DFT results

Calculations on KTlBeCl4 (P21/m) with r²SCAN+rVV10 yield a potassium electric field gradient (Vzz) of -1.38 ×10²¹ V/m², an asymmetry parameter of the electric field gradient at K of 0.64, a size of the K NMR quadrupolar coupling CQ of 2.01 MHz, a highest nuclear quadrupole resonance frequency of potassium of 1.07 MHz, a thallium electric field gradient (Vzz) of 2.22 ×10²¹ V/m² and an asymmetry parameter of the electric field gradient at Tl of 0.49.
With r2SCAN meta-GGA, we obtain for Sr3La (P-6m2) a lanthanum electric field gradient (Vzz) of 2.15 ×10²¹ V/m², an asymmetry parameter of the electric field gradient at La of 0.00, a size of the La NMR quadrupolar coupling CQ of 10.7 MHz and a highest nuclear quadrupole resonance frequency of lanthanum of 2.30 MHz.
With r2SCAN meta-GGA, we obtain for KTaV2O8 (Pnma) a potassium electric field gradient (Vzz) of 1.14 ×10²¹ V/m², an asymmetry parameter of the electric field gradient at K of 0.69, a size of the K NMR quadrupolar coupling CQ of 1.66 MHz, a highest nuclear quadrupole resonance frequency of potassium of 0.895 MHz, a tantalum electric field gradient (Vzz) of -4.28 ×10²¹ V/m² and an asymmetry parameter of the electric field gradient at Ta of 0.78.
With r2SCAN meta-GGA, we obtain for Na2LiUS4 (P2/m) a lithium electric field gradient (Vzz) of -0.023 ×10²¹ V/m², an asymmetry parameter of the electric field gradient at Li of 0.99, a size of the Li NMR quadrupolar coupling CQ of 0.023 MHz and a highest nuclear quadrupole resonance frequency of lithium of 0.013 MHz.
Calculations on CaLa8Ru4 (C2/m) with r2SCAN meta-GGA yield a calcium electric field gradient (Vzz) of 0.72 ×10²¹ V/m², an asymmetry parameter of the electric field gradient at Ca of 0.73, a size of the Ca NMR quadrupolar coupling CQ of 0.707 MHz and a highest nuclear quadrupole resonance frequency of calcium of 0.143 MHz.
With r²SCAN+rVV10, we obtain for TlGeICl2 (Cm) a thallium electric field gradient (Vzz) of 4.58 ×10²¹ V/m², an asymmetry parameter of the electric field gradient at Tl of 0.19, a germanium electric field gradient (Vzz) of -3.33 ×10²¹ V/m², an asymmetry parameter of the electric field gradient at Ge of 0.32, a size of the Ge NMR quadrupolar coupling CQ of 15.8 MHz and a highest nuclear quadrupole resonance frequency of germanium of 2.61 MHz.
Calculations on Cu2Au6Al (C2/m) with r2SCAN meta-GGA yield a copper electric field gradient (Vzz) of -0.69 ×10²¹ V/m², an asymmetry parameter of the electric field gradient at Cu of 0.37, a size of the Cu NMR quadrupolar coupling CQ of 3.69 MHz, a highest nuclear quadrupole resonance frequency of copper of 1.89 MHz, an aluminum electric field gradient (Vzz) of 1.42 ×10²¹ V/m² and an asymmetry parameter of the electric field gradient at Al of 0.70.
With r2SCAN meta-GGA, we obtain for BaIn7 (P4/mmm) a barium electric field gradient (Vzz) of -0.32 ×10²¹ V/m², an asymmetry parameter of the electric field gradient at Ba of 0.00, a size of the Ba NMR quadrupolar coupling CQ of 1.81 MHz and a highest nuclear quadrupole resonance frequency of barium of 0.905 MHz.
With r2SCAN meta-GGA, we obtain for ScTi4Pt5 (P4/mmm) a scandium electric field gradient (Vzz) of -3.05 ×10²¹ V/m², an asymmetry parameter of the electric field gradient at Sc of 0.00, a size of the Sc NMR quadrupolar coupling CQ of 16.3 MHz and a highest nuclear quadrupole resonance frequency of scandium of 3.48 MHz.
With r²SCAN+rVV10, we obtain for CsAcMgS3 (P21/m) a cesium electric field gradient (Vzz) of -4.08 ×10²¹ V/m², an asymmetry parameter of the electric field gradient at Cs of 0.21, a size of the Cs NMR quadrupolar coupling CQ of 0.338 MHz, a highest nuclear quadrupole resonance frequency of cesium of 0.072 MHz, a magnesium electric field gradient (Vzz) of 1.32 ×10²¹ V/m² and an asymmetry parameter of the electric field gradient at Mg of 0.99.
Calculations on YPtCuAl2 (I4mm) with r2SCAN meta-GGA yield an yttrium electric field gradient (Vzz) of 7.23 ×10²¹ V/m², an asymmetry parameter of the electric field gradient at Y of 0.00, a copper electric field gradient (Vzz) of -1.68 ×10²¹ V/m², an asymmetry parameter of the electric field gradient at Cu of 0.00, a size of the Cu NMR quadrupolar coupling CQ of 8.95 MHz and a highest nuclear quadrupole resonance frequency of copper of 4.47 MHz.
Calculations on Cs3Fe2F9 (P63/mmc) with r²SCAN+U yield an iron electric field gradient (Vzz) of 2.32 ×10²¹ V/m² and an asymmetry parameter of the electric field gradient at Fe of 0.00.
With r2SCAN meta-GGA, we obtain for La4CuZn3 (P4/mmm) a copper electric field gradient (Vzz) of -0.40 ×10²¹ V/m², an asymmetry parameter of the electric field gradient at Cu of 0.00, a size of the Cu NMR quadrupolar coupling CQ of 2.14 MHz and a highest nuclear quadrupole resonance frequency of copper of 1.07 MHz.
Calculations on Ca4RhCuZn2 (P-6m2) with r²SCAN+rVV10 yield a rhodium electric field gradient (Vzz) of 2.34 ×10²¹ V/m², an asymmetry parameter of the electric field gradient at Rh of 0.00, a copper electric field gradient (Vzz) of 3.88 ×10²¹ V/m², an asymmetry parameter of the electric field gradient at Cu of 0.00, a size of the Cu NMR quadrupolar coupling CQ of 20.7 MHz and a highest nuclear quadrupole resonance frequency of copper of 10.3 MHz.
With r²SCAN+U, we obtain for cubic quadruple perovskite SrMn7O12 a strontium electric field gradient (Vzz) of 0.00 ×10²¹ V/m², an oxygen electric field gradient (Vzz) of -8.30 ×10²¹ V/m², an asymmetry parameter of the electric field gradient at O of 0.58, a size of the O NMR quadrupolar coupling CQ of 5.14 MHz and a highest nuclear quadrupole resonance frequency of oxygen of 1.46 MHz.
With r2SCAN meta-GGA, we obtain for EuV2Al20 (Fd-3m) a europium electric field gradient (Vzz) of 0.00 ×10²¹ V/m², a vanadium electric field gradient (Vzz) of -2.39 ×10²¹ V/m², an asymmetry parameter of the electric field gradient at V of 0.00, a size of the V NMR quadrupolar coupling CQ of 3.01 MHz and a highest nuclear quadrupole resonance frequency of vanadium of 0.645 MHz.